We ran DFT (r2SCAN) on an O atom (bonded to 1 In, 2 Ga and 1 Zn; 3.21 Å from the defect) at an O vacancy (charge 0; the missing O was bonded to 1 In and 2 Zn; nearest metals Zn at 1.4 Å, In at 1.7 Å, Zn at 1.8 Å, In at 3.2 Å and Zn at 3.5 Å) in a-InGaZnO4 model prepared by cooling at 270 K/ps (remark: such values missed their lab check; a learned potential made the glass; the structure isn't a minimum in HSE06) and found that its NQCC C_Q for ¹⁷O is 2.51 MHz and its EFG tensor asymmetry is 0.52. When the etch step (*Ge)2(*SiH)SiH + H2O2(g) → (*Ge)2SiH(OH) + *SiH(OH) (H2O2 breaking the Si-Si dimer bond; Ge in place of two of the site's Si neighbours) on Si(100)-(2×1), with one H on each dimer atom (1.18 nm² cell) is calculated with r2SCAN+rVV10 (remark: this method missed its lab check on barriers; a higher saddle may lie on the way; a lower path may exist; its electronic state is in doubt; other bonds change too; the etchant has already bound at the start; the saddle may be that of another motion), the activation energy from an intermediate is 1.94 eV and the transition-state energy relative to the separated reactants is 0.57 eV. When the band of the symmetric C-H stretch of CH2 bonded to C and N (the lower in wavenumber of 2 such; one mode per cell) at the reacting site after the step O-H* + Hf(NEtMe)4 → O-Hf(NEtMe)3* + HNEtMe on alpha-cristobalite SiO2 (101) surface carrying 4.9 × 10¹⁴ single silanols/cm² (1.6 nm² surface cell) is calculated with r2SCAN+rVV10 (remark: not checked against measurements; the product may have lower forms), the infrared intensity I⊥ (per cell, field perpendicular to the surface plane) is 16 km/mol. We ran a mean-field microkinetic model on r2SCAN+rVV10//rev-vdW-DF2 (worse than guessing on published processes) on a thermal ALD recipe for Ru on Ru(10-15) that doses (η4-buta-1,3-diene)(η6-ethylbenzene)ruthenium(0), O3 and H2 in that order (doses: 10 Pa for 2 s then 100 Pa for 10 s then 100 Pa for 10 s, with 5 s purges, PhEt: ethylbenzene) (remark: this model missed its lab check; every site acts as a step edge in the model; the precursor already loosens a ligand as it lands; the model has no sink for the precursor's carbon, so any that stays limits growth; self-limited growth) and found that its net Ru GPC at 200 °C is 3.0 atoms/nm², its net Ru GPC at 300 °C is 3.2 atoms/nm² and its net Ru GPC at 400 °C is 2.3 atoms/nm².